| crystal | space group | system | method | remark | result |
|---|---|---|---|---|---|
| Nb3MoCo8 | Cm | - | DFT-HSE06 | - | density of states within about 0.4 eV of the Fermi level 0.870 states/eV per atom |
| AlZn2CaSi | - | thin film exposing the (100) face, ~12 Å thick ({100} of the parent tetragonal lattice), outermost Ca replaced by Li | HSEsol+SOC | - | work function 4.39 eV |
| CrWN2 | Cm | Ti substituting for W, 1 in 8 | DFT-PBEsol | - | substitution energy -3.47 eV |
| ZrSnK2Se4 | P2/m | neutral Se_i defect, 32-atom supercell, elemental reference states | DFT (LDA) | doubtful: it includes the strain energy of another functional's geometry | defect formation energy 0.64 eV |
| ordered Hf0.75Ti0.25SeTe | P3m1 | Sc_Hf defect (next to 3 Se and 3 Te), 1 out of 9 | HSE06+D3(BJ) | - | density of states within about 0.4 eV of the Fermi level 0.141 states/eV per atom |
| Sr2Ir2CuSi3 | Amm2 | (010) surface, 10.5 Å film | r²SCAN+SOC | doubtful: it includes the strain energy of another functional's geometry | surface energy 1.30 J/m² |
| HgTe | P3221 | - | DFT-HSE06 | - | lattice constant a 4.743 Å; lattice constant c 10.37 Å |
| Sn3Ag12Mg | P4/mmm | neutral Mg_Ag defect (site 2 of 5), 32-atom supercell, elemental reference states | DFT-PBEsol | - | defect formation energy -0.49 eV |
| NaCl-type ruthenium monohydride(110) surface | - | 8.4-Å-thick slab | r²SCAN+SOC | doubtful: it includes the strain energy of another functional's geometry | surface energy 2.34 J/m² |
| CaH4SeO6 | C2/c | neutral Va_O defect (next to 1 Se), 24-atom supercell, elemental reference states | DFT-HSE06 | - | defect formation energy 1.18 eV |
| Pb3SeTe2 | C2/c | (010) surface, 13.4 Å film | mBEEF | doubtful: it includes the strain energy of another functional's geometry | surface energy 0.21 J/m² |
| ordered Ta2.5Nb2.5W | C2/m | Zr_Ta defect (next to 6 Nb, 6 Ta and 2 W), 1 out of 15 | DFT-r2SCAN | - | lattice constant a 9.867 Å; lattice constant b 4.635 Å; lattice constant c 9.839 Å; mean distance from the doped site to its 14 nearest neighbours 3.064 Å; change in volume per atom 0.609 % |
| Ga4CuNi2Y(10-10) surface | R-3m | 4.7-Å-thick slab | DFT-r2SCAN | doubtful: the cells may differ in a second way, such as a distortion that only some of them made, so their differences needn't come from the stated change | work function 3.78 eV |
| 6H-barium ruthenate | - | Au_Ru defect (site 2 of 2), 1 out of 6 | DFT-r2SCAN | - | lattice constant a 5.723 Å; lattice constant c 14.46 Å; mean distance from the doped site to its 6 nearest neighbours 2.279 Å; change in volume per atom 3.913 % |
| CoCuLaP2(100) surface | I-4m2 | 5.9-Å-thick slab | DFT-PBEsol | - | calculated band gap 0.00 eV |
| 1T-tantalum disulfide | P-3m1 | I_S defect, I doping level: 25% | vdW-DF2 | - | density of states within about 0.4 eV of the Fermi level 0.682 states/eV per atom |